Computed values

formula; space group; case; functional; substitutional energy [eV]
LaCr6S8; R-3; substitutional Se impurity at the S site (3-fold site), substituted fraction x = 1/16; HSE; 0.78